Calculated properties

Q: What does r2SCAN meta-GGA give for PdCu5 (P-62m)?
A: The C33 is 271.8 GPa, the C44 is 40.81 GPa, the Poisson's ratio (Hill) is 0.370, the polycrystalline longitudinal sound velocity is 4.851 km s⁻¹, the aggregate shear-wave velocity V<sub>S</sub> is 2.203 km s⁻¹ and the Debye temperature from elastic constants is 322.0 K.

Task: estimate the LDA+U result for Ti3SbO2 (P-3m1) (at 6 GPa).
Answer: V/N 12.1 A^3/atom

Task: estimate the GGA-PBEsol result for Au<sub>2</sub>Co<sub>2</sub>TeO<sub>6</sub> (C2/m).
Answer: net magnetization 0.53 μ_B/atom

Task: estimate the r2SCAN meta-GGA result for HgAl<sub>2</sub>O<sub>4</sub> (P-42m) (remark: without LO-TO splitting).
Answer: highest phonon wavenumber at q = 0 (without LO–TO splitting) 760 cm^-1

Task: estimate the rev-vdW-DF2 result for RuSe4 (C2/m) (+3% biaxial strain in the (001) plane).
Answer: V/N 22.1 A^3/atom

Q: What does BEEF-vdW give for ordered Sn<sub>1.5</sub>GeSi<sub>0.5</sub>N<sub>4</sub> (R3m)?
A: The effective mass of electrons is 0.21 m₀.

Task: estimate the r2SCAN meta-GGA result for ordered Sr<sub>0.5</sub>Ca<sub>0.5</sub>NiO<sub>2</sub> (I4/mmm).
Answer: theoretical E<sub>g</sub> 0.00 eV

Q: What does r2SCAN meta-GGA give for RhCo (Pm-3m) (remark: doubtful: it includes the strain energy of another functional's geometry)?
A: The ΔE<sub>f</sub> is -0.01 eV/atom.

Task: estimate the LDA (VWN) result for ordered Hf<sub>0.2</sub>Zr<sub>0.8</sub>N (I4/mmm) (biaxially strained by +1.5% in the (110) plane).
Answer: theoretical E<sub>g</sub> 0.00 eV

Q: What does HSEsol give for KNaSrCaI6 (R3) (-1% uniaxial strain along [11-20])?
A: The theoretical E<sub>g</sub> is 4.93 eV.

Q: What does OFR2 give for Bi2Te3-type indium(III) telluride (R-3m)?
A: The density of states within about 0.2 eV of the Fermi energy is 0.265 states/eV per atom.

Task: estimate the GGA-PBEsol result for SrPbW<sub>2</sub>O<sub>8</sub> (I-4) (remark: doubtful: two programs disagree under PBEsol).
Answer: effective mass of electrons 1.42 m₀

Task: estimate the G0W0+BSE result for RbCl<sub>3</sub> (R-3m) (lattice parameters set to KCl<sub>3</sub> values).
Answer: E<sub>b</sub> (lowest direct exciton) 3.587 eV and E<sub>X</sub> (lowest bright state) 4.986 eV

Task: estimate the GGA-PBEsol result for D019 MoIr<sub>3</sub> (uniaxially strained by +1.5% along [1-100]).
Answer: density of states within about 0.2 eV of the Fermi energy 0.594 states/eV per atom, total energy per atom referenced to zero strain 5.197 meV per atom and tension-positive uniaxial stress 7.939 GPa

Q: What does MACE-MPA-0 (machine-learned potential) give for TaNb<sub>2</sub>W<sub>4</sub>Cu (R-3m)?
A: The C44 is 61.43 GPa, the Poisson's ratio (Hill) is 0.375, the polycrystalline longitudinal sound velocity is 4.873 km s⁻¹, the aggregate shear-wave velocity V<sub>S</sub> is 2.177 km s⁻¹ and the Debye temperature from elastic constants is 287.8 K.

Task: estimate the revTPSS result for FePdAs (P4/nmm) (lattice parameters set to FePdP values).
Answer: R(589 nm) 48.53 %, optical constant n at 589 nm 3.109, k (589 nm) 2.698, optical constant n at 193 nm 2.033 and k (193 nm) 1.852

Q: What does SevenNet-0 (machine-learned potential) give for ordered Y<sub>2</sub>GeSe<sub>0.5</sub>S<sub>0.5</sub> (R3m)?
A: The bulk modulus B<sub>0</sub> is 69 GPa.

Q: What does GGA-PBEsol give for Au<sub>2</sub>Ag<sub>2</sub>In (C2/c)?
A: The V/N is 17.6 A^3/atom.

Q: What does GGA-PBEsol give for TiMoMn<sub>4</sub> (F-43m) (biaxially strained by +0.8% in the (001) plane) (remark: doubtful: the average over energy may be far from the value at the Fermi level itself, and can even change the other way)?
A: The density of states within about 0.2 eV of the Fermi energy is 1.603 states/eV per atom.

Q: What does PET-OMat-S (machine-learned potential) give for FeZr<sub>2</sub>Ga<sub>2</sub> (P4/mbm) (remark: without LO-TO splitting)?
A: The highest phonon wavenumber at q = 0 (without LO–TO splitting) is 290 cm^-1.

Q: What does HSE06 hybrid DFT give for RbIn<sub>3</sub>I<sub>4</sub> (Cmmm)?
A: The theoretical minimum direct band gap is 2.239 eV, the VRH shear modulus G is 5.43 GPa, the VRH Young's modulus is 14.27 GPa, the Poisson's ratio (Hill) is 0.313, the polycrystalline longitudinal sound velocity is 2.164 km s⁻¹ and the aggregate shear-wave velocity V<sub>S</sub> is 1.128 km s⁻¹.

Task: estimate the LC-ωPBE result for Ti<sub>2</sub>RuNiBi<sub>2</sub> (I-42d).
Answer: V/N 18.3 A^3/atom

Task: estimate the TPSS result for LiYO<sub>2</sub> (P4/nmm) (remark: doubtful: it includes the strain energy of another functional's geometry).
Answer: ΔE<sub>f</sub> -2.86 eV/atom

Task: estimate the r2SCAN meta-GGA result for NiSbO<sub>2</sub> (C222<sub>1</sub>) (AFM stacking of FM (001) layers).
Answer: density of states within about 0.4 eV of the Fermi energy 0.153 states/eV per atom, highest spin moment of any atom 1.032 μ_B and energy with respect to the ferromagnetically initialized state 11.95 meV per Ni atom

Q: What does DFT-LDA give for 1T-vanadium disulfide?
A: The density of states within about 0.2 eV of the Fermi energy is 0.735 states/eV per atom and the mean Fermi speed is 3.116 10⁵ m/s.

Task: estimate the r2SCAN meta-GGA result for ZrC12 (Fm-3m).
Answer: density of states within about 0.4 eV of the Fermi energy 0.438 states/eV per atom

Task: estimate the r2SCAN meta-GGA result for SrRh<sub>2</sub>O<sub>6</sub> (P-31m) (remark: doubtful; without LO-TO splitting).
Answer: highest phonon wavenumber at q = 0 (without LO–TO splitting) 644 cm^-1

Q: What does r2SCAN meta-GGA give for NbPt3 (Pm-3m) (-1.5% uniaxial strain along [001])?
A: The D<sub>calc</sub> is 18.01 g/cm^3, the mean distance to the closest neighbouring atom is 2.797 Å, the d<sub>min</sub>(Nb–first shell) is 2.797 Å, the distance from Nb to its farthest first-shell neighbor is 2.826 Å and the average lateral strain is 0.588 %.

Task: estimate the r²SCAN+D3(BJ) result for C<sub>18</sub>H<sub>12</sub>N<sub>2</sub>S<sub>2</sub> (C2) (remark: doubtful).
Answer: reciprocal of the direction-averaged inverse hole effective mass 2.503 m₀

Q: What does TM give for Ir<sub>3</sub>Fe<sub>3</sub>Pd (Cmcm) (under 6 GPa)?
A: The net magnetization is 0.00 μ_B/atom.

Q: What does MACE-MPA-0 (machine-learned potential) give for ordered Cd<sub>0.5</sub>Zn<sub>0.5</sub>Te<sub>0.25</sub>S<sub>0.75</sub> (Cm)?
A: The VRH shear modulus G is 19.11 GPa, the VRH Young's modulus is 50.98 GPa, the Poisson's ratio (Hill) is 0.334, the polycrystalline longitudinal sound velocity is 4.016 km s⁻¹, the aggregate shear-wave velocity V<sub>S</sub> is 2.007 km s⁻¹ and the Debye temperature from elastic constants is 228.2 K.

Task: estimate the r²SCAN+rVV10 result for HgSnS (Cmcm) (at 1 GPa).
Answer: distance from Hg to its farthest first-shell neighbor 2.916 Å and relative volume change -3.540 %